optB88-vdW gives a (0 1 0)-oriented surface of zinc metasilicate (Pnc2, No. 30) (thickness t = 7.2 Å) a calculated VBM–CBM gap of 2.9 eV. SevenNet-0 (machine-learned potential) predicts that IrMn3TiHf3 (Pmmm, No. 47) has a G_H of 40.29 GPa, a Young's modulus (Voigt–Reuss–Hill average) of 112.5 GPa, a maximum phonon frequency at Γ (simulation cell) of 242.1 cm⁻¹, an excess enthalpy over a mechanical mixture of Pmmm Hf4Mn3Ir and Pmmm Ti4Mn3Ir of -10.33 meV/atom, a Poisson's ratio ν_H in the Hill approximation of 0.396 and an isotropic aggregate V_P of 4.315 km/s. DFT (PBEsol) gives the (10-10) surface of TiPt2Ga (P63/mmc) (10.9 Å film) a work function φ of 4.4 eV. HSE06 hybrid DFT predicts that the (0001) surface of Pt3Te8 (R-3) (7.2 Å film) has a calculated VBM–CBM gap of 0.0 eV. rVV10 gives a two-dimensional crystal of Nb2HfTe6 (C2/m, No. 12) (2 monolayers) a cleavage energy of 0.3 J m-2. HSE06 hybrid DFT gives Ni2CuFe3Pd (P1, No. 1) a density of states within about 0.4 eV of the Fermi energy of 0.289 states/eV per atom, a spin polarisation near the Fermi level of -25.99 % and a largest atomic spin magnetic moment of 3.368 μ_B. r2SCAN+SOC gives a (11-20)-oriented surface of BaSbAs (P3m1, No. 156) (thickness t = 9.6 Å) a density of states within about 0.2 eV of the Fermi energy of 0.451 states/eV per atom. WC predicts that Pb2MgSSe2 (Imm2, No. 44) has a calculated VBM–CBM gap of 0.4 eV. BEEF-vdW predicts that a (1 0 1)-oriented surface of Mo5Nb4Ti (P4/mmm, No. 123) (thickness t = 12.5 Å) (remark: doubtful: it includes the strain energy of another functional's geometry) has a specific surface energy of 2.9 J m-2. r2SCAN meta-GGA gives the (10-11) surface of Nb3N2 (R-3c) (6.5 Å film) a mean nearest-neighbour (NN) spacing of 2.067 Å, a slab thickness between the outermost nuclei of 5.346 Å and a shortest nearest-neighbor distance of 1.980 Å. DFT (PBEsol) gives a neutral barium vacancy defect in Ba3Fe3Si2TaO14 (P321, No. 150) (46-atom supercell) (remark: not the ground state; doubtful: the cell isn't fully relaxed) a total spin moment per cell of 28 μ_B and a largest atomic spin magnetic moment of 3.665 μ_B. r2SCAN meta-GGA gives MoTaCN (P-3m1, No. 164) a lattice parameter a of 2.935 Å and a c lattice constant of 11.53 Å. MACE-MPA-0 (machine-learned potential) predicts that Np3ThO4Se4 (I4mm, No. 107) has an incompressibility of 95 GPa. HSE06 hybrid DFT predicts that V4Mo5 (C2/m) has a density of states within about 0.4 eV of the Fermi energy of 0.570 states/eV per atom. r2SCAN meta-GGA predicts that a (10-10) film of Mg3Sc3Pd2Au (about 12 Å thick (on the ordered crystal's own axes), with Cd for the outermost Mg) has a density of states within about 0.2 eV of the Fermi energy of 0.847 states/eV per atom. DFT (PBEsol) predicts that a (10-10)-oriented surface of Ir2Ti3Ge3 (P-62m, No. 189) (thickness t = 12.2 Å) has a work function φ of 4.6 eV. PET-OMat-S (machine-learned potential) predicts that Ta substituting for V in TiV4W (F-43m) (1 in 16) has a substitution energy of 0.6 eV. HSE06 hybrid DFT predicts that SnSi2Ge3 (Cc, No. 9) has a calculated largest energy gap near the Fermi level of 0.928 eV and a calculated gap between the highest occupied and lowest unoccupied levels of 0.928 eV. optB88-vdW predicts that a (1 1 0)-oriented surface of Ru2VMg (P4/mmm, No. 123) (thickness t = 4.2 Å) has a work function φ of 4.3 eV. SG4 predicts that a neutral carbon self-interstitial in GaNbTiC (P-6m2, No. 187) (32-atom supercell) has a density of states within about 0.4 eV of the Fermi energy of 0.341 states/eV per atom. TM gives V substituting for Zr (6-fold site) in ZrWC2 (P3) (1 in 9) (remark: doubtful: it includes the strain energy of another functional's geometry) a substitution energy of 0.7 eV. DFT-LDA predicts that a (1 1 1)-oriented surface of cadmium oxide (Pm-3n, No. 223) (thickness t = 7.2 Å) has a calculated minimum direct band gap of 1.083 eV. In the lab, bulk CdO (Fm-3m) shows a smallest direct gap of 2.3 eV (approximate). HSE06 hybrid DFT predicts that Fe substituting for Al in τ-MnAl (P4/mmm) (1 in 16) has a density of states within about 0.4 eV of the Fermi energy of 0.388 states/eV per atom, a spin polarisation near the Fermi level of -38.36 % and a largest atomic spin magnetic moment of 3.705 μ_B. optB88-vdW gives Al8Mo3 (C2/m, No. 12) a density of states within about 0.4 eV of the Fermi energy of 0.194 states/eV per atom. r2SCAN meta-GGA gives lead on the indium site in Au2InSb (Pmmn, No. 59) (12.5% Pb substitution) a lattice parameter a of 4.402 Å, a unit cell dimension b of 5.574 Å, a c lattice constant of 7.558 Å, an average distance from the dopant site to its 6 nearest neighbors of 2.982 Å and a ΔV_atom/V_atom of 0.935 %. DFT (PBEsol) predicts that a (11-20)-oriented surface of LaKSSe (R3m, No. 160) (thickness t = 4.3 Å) has a specific surface energy of 0.6 J m-2. vdW-DF gives calcium chloride (P42/mnm, No. 136) an enthalpy of formation of -2.8 eV atom⁻¹. Experimentally, CaCl2 (hydrophilite, Pnnm) has a formation enthalpy of -795.8 kJ/mol, or -2.749 eV/atom (298.15 K). DFT (PBEsol) predicts that In2Y6N (Fm-3m, No. 225) has a wavenumber of the lowest-lying optical phonon at the Brillouin zone centre (negative if imaginary) of 60.46 cm⁻¹. r2SCAN+D3(BJ)-ATM+SOC predicts that Al4Zn3Ba (P4/mmm, No. 123) (remark: doubtful) has a density of states within about 0.4 eV of the Fermi energy of 0.315 states/eV per atom. DFT (PBEsol) gives niobium on the magnesium site in chalcopyrite magnesium silicon phosphide (I-42d, No. 122) (on 1 of 10 sublattice sites) a substitution energy of 2.5 eV. HLE17 predicts that a two-dimensional crystal of copper sulfate (P21/m, No. 11) (3 monolayers) (remark: not the ground state) has a largest atomic spin magnetic moment of 0.555 μ_B. DFT (PBEsol) predicts that Al3ZnTi2 (P63/mmc, No. 194) has an enthalpy of formation of -0.3 eV atom⁻¹.